Calculated properties

compound; space group; system; method; remark; result
a-InGaZnO4 model prepared by cooling at 270 K/ps; -; "O atom (bonded to 1 In, 1 Ga and 1 Zn; 3.44 Å from the defect) at an O vacancy (charge +2; the missing O was bonded to 1 In, 2 Ga and 1 Zn; nearest metals Ga at 2.1 Å, In at 2.2 Å, Ga at 2.3 Å, Zn at 2.4 Å and Ga at 3.6 Å)"; r2SCAN; "such values missed their lab check; a learned potential made the glass"; "NQCC C_Q for ¹⁷O 4.96 MHz; quadrupolar asymmetry 0.21"
α-cristobalite SiO2(101) surface with 4.9 single silanol groups per nm²; -; "Si atom (in C2H6Si; bonded to 2 C, and to O of the surface) of the adsorbed product of the step O-SiMe2(NMe2)* + H → O-SiMe2* + HNMe2 (earlier: SiMe2(NMe2)2 binds at O-H and loses NMe2 as HNMe2), θ = 0.61 nm⁻²"; r²SCAN+rVV10; the product may have lower forms; "min. Si-C bond distance 1.85 angstrom; length of the longest silicon–carbon bond 1.86 angstrom; adsorbate–surface Si–O bond length 1.64 angstrom; z − z(top heavy atom of the adsorbate-free surface) 1.4 angstrom"
polar orthorhombic (Pca21) ZrO2 with La on 6.25% of the cation sites and F on 3.12% of the anion sites; -; stress-free, one quasi-random Zr30La2O62F2 cell, single domain, axis 1 the long one and 3 along the polarization as counted from fluorite; PBEsol; not checked against measurements; "C44 76 GPa; C55 72 GPa; C66 105 GPa"
clean Cu(111); -; reaction HfCp2Me2 → HfC11H13* + CH3* (HfCp2Me2 = bis(cyclopentadienyl)dimethylhafnium), surface cell area 0.88 nm², p = 10 Pa; transition-state theory on rev-vdW-DF2//r²SCAN+rVV10; "this method missed its lab check on sticking probabilities; from a constrained structure, not a true saddle; with estimated vibrations"; common logarithm of the forward reaction rate coefficient (per second, from the adsorbed state) at 250 °C 4.3
H-terminated Si(100)-(2×1) (one H per dimer atom); -; "Cl atom (in ClOS; bonded to S) of reacted SOCl2 (split into ClOS (on Si) and Cl (on Si)), θ = 0.85 nm⁻²"; HSE06 ΔSCF on r²SCAN+rVV10 geometries; "its lab check passed, but had no case like this; other products may be lower; less sure, as electrons probably drifted into a level that the hole pulls down"; Cl 2p3/2 core-level binding energy (CLBE, from the surface's pre-adsorption vacuum level, aligned to one measured peak) 204.47 eV
surface step CH3C(CH2)CCH(ads) → CH2C(CH2)CCH(ads) + H(ads) on CsCl-structured RuSi(110) with mixed Ru/Si termination; -; -; harmonic transition-state theory on rev-vdW-DF2; this method missed its lab check on barriers; "log₁₀ of the forward rate constant k_f (s⁻¹) at 200 °C 1.1; log₁₀ of the forward rate constant k_f (s⁻¹) at 300 °C 3.2; log₁₀ of the forward rate constant k_f (s⁻¹) at 400 °C 4.7; log10 of the backward rate constant in site⁻¹ s⁻¹ at 300 °C and unit coverages 8.8; log10 γ at 300 °C, γ = reaction probability per gas-surface collision 0.0"
wurtzite ZnO with Ga on 4.17% of the cation sites and compensating vacancies on 2.08% of the cation sites; -; stress-free, one quasi-random Zn45Ga2O48 cell, single domain; r²SCAN+rVV10; this method missed its lab check; "piezoelectric charge constant d33 13.6 pm/V; piezoelectric charge constant d31 -6.9 pm/V; piezoelectric charge constant d15 -14.2 pm/V; clamped-film piezoelectric coefficient d33,f along c 6.29 pm/V"
clean TiN(100) surface; -; "O atom (bonded to H and C, and to Ti of the surface; donating an H bond to N) of intact adsorbed BuOH, θ = 0.86 nm⁻²"; r²SCAN on r²SCAN+rVV10 geometries; the hole is probably overscreened in this small cell; "Bader charge on O in the core-hole state, including the charge of the hole -0.90 e; core-hole-induced increase in the adsorbate's Bader electron count (overestimates CT) 0.61"
tetragonal MoSi2; I4/mmm; freestanding 1.17-nm-thick (001)-oriented thin film, 9-atomic-layer slab, Si-terminated on both sides, unrelaxed spacing of 1.29 Å to the subsurface Mo layer, ordered O adlayer of 9.7 atoms/nm² on the top surface; RPBE on rescaled r²SCAN geometries; "this method missed its lab check on elements' work functions; partly reconstructed from the ideal cut"; work function Φ averaged over both faces 4.66 eV
(0001) face of ruthenium with one tungsten atom incorporated substitutionally in its first atomic layer; -; -; rev-vdW-DF2; this method missed its lab check on pure metals; "energy to replace one ruthenium atom with tungsten using the elemental solids as reservoirs -0.17 eV; segregation energy ΔE_seg referenced to a like site 4.2 Å beneath the surface (negative values favour this site) 0.03 eV"
monoclinic ZrO2; P2_1/c; substitutional C impurity at the O site (CO), charge +3, spin 1/2, on the O site with 3 Zr at a mean 2.09 Å, about C1 symmetry, nucleus: C with 2 O at 1.38 to 1.39 Å and 3 Zr at 2.33 to 2.64 Å, part of the defect and with the most spin; HSE06; -; "A_iso(¹³C) 88.8 MHz; ¹³C anisotropic hyperfine parameter b (A∥ = a + 2b) 56.0 MHz; local spin population from Voronoi analysis 0.516 electrons; l = 0 projected spin population in the atom's PAW sphere 0.022 electrons; p contribution to the site's PAW-sphere spin magnetisation 0.278 electrons"
intermediate species in the vapor-phase ligand exchange of MoBr4 with Al(CH3)2Cl producing MoBr3Cl and Al(CH3)2Br; -; triplet spin state, new bonds formed and old bonds not yet broken; ωB97M-V//ωB97X-D3(BJ); not checked against measurements; relative enthalpy ΔH at 298 K (isolated reactants taken as zero) -73.4 kJ mol⁻¹
trigonal Ta2N; P-31m; vacancy-mediated Mo diffusion, substitutional on the Ta site, paired with V_Ta; r2SCAN; -; "q_Bader(Mo) at the transition state 0.33 e; transition-state molybdenum magnetic moment 0.0 μ_B; relaxation volume at the saddle point -2.1 Å³; minimum Mo-N distance at the transition state 2.11 angstrom; minimum Mo-Ta distance at the transition state 2.66 angstrom"
Si2H6* → SiH3SiH2* + H* on Si-terminated CoSi2(111) with 16.1 Si/nm² preadsorbed; -; surface cell area 1.12 nm²; rev-vdW-DF2; -; "Si-H separation at the saddle point for the dissociating bond 1.77 angstrom; imaginary frequency of the transition state (magnitude, rigid slab) 591 cm^-1; Bader charge on the adsorbate in the transition state (net) -0.20 e; ZPE correction to the forward barrier -0.11 eV"
the gas-phase dissociative electron attachment e⁻ + Ni(MeCp)H → NiH + MeCp⁻; -; -; r²SCAN-D4//ωB97X-D3(BJ); not checked against measurements; thermochemical threshold E_th(0 K) 1.52 eV
gas-phase dissociation GaH2(NEtMe) → GaH2 + NEtMe; -; -; r²SCAN-D4//ωB97X-D3(BJ); not checked against measurements; D_0 3.18 eV